Computed values

Ge7S3SeTe3 (P1), neutral S interstitial, 70-atom cell, from the pure elements / r²SCAN (remark: doubtful: it includes the strain energy of another functional's geometry) / formation energy E_f: 1.35 eV
W3Mo13 (Amm2), neutral Mo vacancy (site 3 of 7), 32-atom cell, Mo-rich / r²SCAN (remark: doubtful) / formation energy E_f: 3.21 eV
Ti2Fe2IrRhAl2 (P-4m2), neutral Ti on the Rh site (Ti(Rh)), 32-atom cell / r²SCAN (remark: doubtful) / average outward movement of the atoms coordinating the defect site: 0.036 Å / max. displacement of host atoms: 0.049 Å
Hg7ZnTe8 (Pm), P incorporated on the Te sublattice (P(Te)) (site 4 of 8), 1 in 16 / GGA-PBEsol / substitution energy: 0.85 eV
WC-type hafnium monosulfide, Se incorporated on the S sublattice (Se(S)), 1 in 18 / r2SCAN+SOC (remark: doubtful: it includes the strain energy of another functional's geometry) / substitution energy: 0.91 eV
elemental bismuth (P63/mmc), (10-10) surface, 9.3 Å film / PBEsol+D3(BJ) (remark: doubtful) / average DOS within approximately ±0.2 eV of the Fermi level: 0.213 states/eV per atom
magnesium boronitride (P4/mmm), (110) surface, 10.9 Å film / HSE / computed minimum direct energy gap: 1.883 eV
BaSrRu2Ir2O12 (C2) / MACE-MPA-0 (machine-learned potential) / arithmetic mean of the Voigt and Reuss shear moduli: 29.24 GPa / E_Hill: 78.44 GPa / max. Γ phonon freq. (computed cell): 571.1 cm-1 / enthalpy of mixing ΔH_mix from the P312 end members SrRuIrO6 and BaRuIrO6: 3.849 meV/atom / Hill-averaged Poisson ratio: 0.342 / aggregate compressional wave velocity VP: 4.471 km s⁻¹
Ca3Ni4Sn4 (I-43m), neutral Ni-site vacancy (V(Ni)), 33-atom cell / vdW-DF-C09 / average DOS within approximately ±0.4 eV of the Fermi level: 0.634 states/eV per atom
Cu2SnS2Se (Cmc21) / PET-OMat-S (machine-learned potential) / lowest q = 0 optical phonon frequency ν_opt (minus sign if imaginary): 45.85 cm-1
Ni2InSn2, slab cut parallel to the (100) plane, about 9 Å thick ({100} on the underlying tetragonal axes) / r²SCAN / average DOS within approximately ±0.2 eV of the Fermi level: 0.428 states/eV per atom
HfTiS2Se2 (C2/m), P incorporated on the S sublattice (P(S)), 1 in 12 / rVV10 / average DOS within approximately ±0.4 eV of the Fermi level: 0.208 states/eV per atom
mitrofanovite Pt3Te4, Y incorporated on the Pt sublattice (Y(Pt)) (next to 6 Te), 1 in 21 / HSE / average DOS within approximately ±0.4 eV of the Fermi level: 0.304 states/eV per atom
VNi (P4/nmm), (101) surface, 10.3 Å film / DFT-LDA (remark: doubtful: it includes the strain energy of another functional's geometry) / surface energy: 3.37 J m-2
MgZn2S2Se (Imm2), (100) surface, 5.8 Å film / r2SCAN+D3(BJ) / surface energy: 0.69 J m-2
LaZr8 (I4/mmm), (001) surface, 6.8 Å film / TASK / average DOS within approximately ±0.2 eV of the Fermi level: 1.328 states/eV per atom
Zr3CoNi2Al3 (P-62m) / SevenNet-0 (machine-learned potential) / stiffness matrix element C44: 22.28 GPa / Hill-averaged Poisson ratio: 0.449 / aggregate compressional wave velocity VP: 4.693 km s⁻¹ / isotropic aggregate VS: 1.433 km s⁻¹ / Debye temperature ΘD from the average sound velocity: 193.0 K
Pb4SnS4Te (R3m) / HSE03 / computed band-gap energy: 0.59 eV
NiGaSn2O6 (R3) / vdW-DF2 / average DOS within approximately ±0.4 eV of the Fermi level: 0.251 states/eV per atom / spin polarization ratio near the Fermi energy: -66.51 % / highest spin magnetic moment among all atomic sites: 1.399 Bohr magnetons
SnSi2 (Pm), neutral Sn vacancy (site 1 of 4), 24-atom cell, Sn-rich / SevenNet-0 (machine-learned potential) / formation energy E_f: 1.10 eV
ZrMoSe4, Bi substituting for Se (next to 2 Mo and 1 Zr) in a sheet, 1 in 24 / GGA-PBEsol (remark: doubtful: a missing or small moment may come from starting with too little spin, or none) / computed energy gap between occupied and unoccupied states: 0.000 eV
CaLa2Zn3 (P4/mmm) / HSE / volume: 26.7 Å^3/atom
RuInO4 (P2/c) / HSE (remark: not the ground state) / lattice constant a: 4.708 Å / unit-cell edge length b: 5.728 Å / lattice parameter c: 5.150 Å / mass density: 6.702 g/cm3 / ⟨dNN⟩: 1.941 Å / conventional-cell β: 92.83 °
In5As2Sb3 (Cm), Sn incorporated on the Sb sublattice (Sn(Sb)) (site 2 of 3), 1 in 9 / r²SCAN / lattice constant a: 14.96 Å / unit-cell edge length b: 4.492 Å / lattice parameter c: 11.04 Å / mean dopant-site bond length (CN = 4): 2.779 Å / ΔV_atom/V_atom: -0.488 %
LaAuO3 (P21/m), Mg incorporated on the Au sublattice (Mg(Au)), 1 in 6 / HSE (remark: doubtful: it includes the strain energy of another functional's geometry) / substitution energy: -2.70 eV
Ta3NbSn8 (P422) / HSE / volume: 22.1 Å^3/atom
Ca2Ir2GaSi (P4mm) / r2SCAN+SOC / volume: 20.3 Å^3/atom
wurtzite boron monophosphide, Sn incorporated on the B sublattice (Sn(B)), 4.17% Sn / HSE / computed widest DOS gap near the Fermi level EF: 1.440 eV / computed energy gap between occupied and unoccupied states: 0.000 eV [experimental value: undoped BP (adamantine, F-43m): band gap 2.0 eV (300 K)]
cobalt phosphosulphide (P21/c), (010) surface, 5.3 Å film / r²SCAN / ⟨dNN⟩: 2.143 Å / film thickness t from the outermost nuclear positions: 4.085 Å / shortest nearest-neighbor distance: 2.134 Å
In3AlN3P (P3m1), (11-20) surface, 3.5 Å film / HSE / computed minimum direct energy gap: 2.527 eV
ThFe2Ge2 (I4/mmm), In incorporated on the Ge sublattice (In(Ge)), 1 in 10 / HSE / average DOS within approximately ±0.4 eV of the Fermi level: 0.398 states/eV per atom
Sr2Rh5Zn5 (Pmmm), neutral Ar interstitial (Ar(i)), 24-atom cell / SOGGA / average DOS within approximately ±0.4 eV of the Fermi level: 0.649 states/eV per atom